Calculated properties

| compound | system | functional | widest angle at titanium between two Ti–Cl bonds [degrees] |
|---|---|---|---|
| gaseous TiCl4(AsH3) | name: (arsine)tetrachlorotitanium | ωB97X-D3(BJ) | 118 |